Calculated properties

## thermal PtSi ALD on PtSi(011) (Si termination, b < a < c) with Pt(CH3)2(CO)2 precursor followed by SiH2Cl2 co-reactant, doses: 10 Pa for 2 s then 100 Pa for 10 s, with 5 s purges
a mean-field microkinetic model on RPBE//rev-vdW-DF2 (worse than guessing on published processes) results
remark: this model missed its lab check; growth from the precursor alone may be false; the model has no sink for the precursor's carbon, so any that stays limits growth; saturation is unsure, as dense layers rebuild the surface; no growth of PtSi, with solid C favoured; that may be false, as this functional puts deposition too far uphill
net growth per cycle of platinum at a deposition temperature of 200 °C: 0.00 atoms/nm²
net growth per cycle of silicon at a deposition temperature of 200 °C: 0.00 atoms/nm²